Sc5In4Ga (space group P4/mmm) by GGA-PBEsol => formation energy -0.5 eV/atom
NbTe₅ (space group Cmcm), two-dimensional (2D) nanosheet, 1L nanosheet by r²SCAN+SOC (remark: doubtful: it includes the strain energy of another functional's geometry) => formation energy -0.2 eV/atom
PtSnV₂Se₈ (space group C2/m) by LDA (remark: doubtful: it includes the strain energy of another functional's geometry) => formation energy -0.4 eV/atom
HfMn (space group Fd-3m) by GGA-PBEsol => formation energy -0.2 eV/atom
IrPtNi2Al4 (space group I4mm) by LDA (remark: doubtful: it includes the strain energy of another functional's geometry) => formation energy -0.8 eV/atom
MgNd₂TiO₆ (space group P2₁/c) by r²SCAN (remark: doubtful: it includes the strain energy of another functional's geometry) => formation energy -3.6 eV/atom
BaCaZn₄O₆ (space group C2/m) by TM (remark: doubtful: it includes the strain energy of another functional's geometry) => formation energy -1.9 eV/atom
BaSr₃Ir₂O₉ (space group P-3m1) by GGA-PBEsol => formation energy -1.9 eV/atom
Ru₄FeIr₄ (space group I4/mmm) by r²SCAN+rVV10 (remark: doubtful: it includes the strain energy of another functional's geometry) => formation energy 0.0 eV/atom
InGa₃Se₄ (space group Cm) by LDA (remark: doubtful: it includes the strain energy of another functional's geometry) => formation energy -0.5 eV/atom
ScPbIO₆ (space group P312) by GGA-PBEsol => formation energy -1.6 eV/atom
A15 Nb3Ge (space group Pm-3n) by r²SCAN => formation energy -0.3 eV/atom
Y₆As₅Bi (space group C2/m) by PET-OMAD-S (machine-learned potential) => formation energy -1.5 eV/atom
HfTaB4 (space group P6/mmm) by HSE06 (remark: doubtful: it includes the strain energy of another functional's geometry) => formation energy -0.9 eV/atom
Mg₂TiSiN₄ (space group Pmn2₁) by GGA-PBEsol => formation energy -1.3 eV/atom
Hf₂WTiO₈ (space group Imm2) by HSE06 (remark: doubtful: it includes the strain energy of another functional's geometry) => formation energy -3.0 eV/atom